{"formula": "In₃Ga₅N₈", "sg": "No. 6", "case": "V_In× (site 1 of 3), 32-atom cell, μi = μi(pure element)", "xc": "r2SCAN+D3(BJ)-ATM", "remark": "doubtful: it includes the strain energy of another functional's geometry", "E_f [eV]": 6.0}
{"formula": "PdSnSe4", "sg": "C2/m", "case": "neutral Sn vacancy, 36-atom cell, from the pure elements", "xc": "rVV10", "E_f [eV]": 2.8}
{"formula": "Zn7Al", "sg": "Fm-3m", "case": "neutral Al-on-Zn antisite (next to 2 Al and 10 Zn), 32-atom cell, Al-rich", "xc": "TM", "remark": "doubtful: it includes the strain energy of another functional's geometry", "E_f [eV]": 0.0}
{"formula": "In₄Ga₃P₆As", "sg": "No. 8", "case": "Ga_In× (site 4 of 4), 42-atom cell, μi = μi(pure element)", "xc": "HSE", "remark": "doubtful: it includes the strain energy of another functional's geometry", "E_f [eV]": -0.5}
{"formula": "Co₅Ni₂Ge₄", "sg": "No. 156", "case": "Ge_Co× (next to 1 Co, 6 Ge and 4 Ni), 33-atom cell, μi = μi(pure element)", "xc": "SevenNet-l3i5 (machine-learned potential)", "E_f [eV]": -0.6}
{"formula": "Ca₃Mg₄Ge₄", "sg": "No. 12", "case": "V_Ca× (13-fold site), 33-atom cell, μi = μi(pure element)", "xc": "GGA-PBEsol", "E_f [eV]": 2.1}
{"formula": "WIr7", "sg": "Fm-3m", "case": "neutral Ir vacancy (next to 10 Ir and 2 W), 32-atom cell, Ir-rich", "xc": "OFR2", "remark": "doubtful: it includes the strain energy of another functional's geometry", "E_f [eV]": 2.5}
{"formula": "PtPd₉Au₂", "sg": "No. 123", "case": "V_Pd× (site 3 of 4), 24-atom cell, μi = μi(pure element)", "xc": "r²SCAN", "E_f [eV]": 1.1}
{"formula": "YAg₅", "sg": "No. 216", "case": "Y_Ag× (6-fold site), Ag-rich limit, 24-atom supercell", "xc": "PET-MAD-S 1.6 (machine-learned potential)", "E_f [eV]": 1.6}
{"formula": "Pt₄Ni₃Cu₉", "sg": "No. 38", "case": "V_Pt× (next to 10 Cu and 2 Ni), 32-atom cell, μi = μi(pure element)", "xc": "r2SCAN+rVV10", "remark": "doubtful: it includes the strain energy of another functional's geometry", "E_f [eV]": 2.3}
{"formula": "LaAu₂GaSi", "sg": "No. 129", "case": "V_Si×, 40-atom cell, μi = μi(pure element)", "xc": "r²SCAN", "E_f [eV]": 1.7}
{"formula": "HfSnPtS₆", "sg": "No. 156", "case": "Pt_Sn×, 36-atom cell, μi = μi(pure element)", "xc": "PET-MAD-S 1.6+D3(BJ) (machine-learned potential)", "E_f [eV]": 0.2}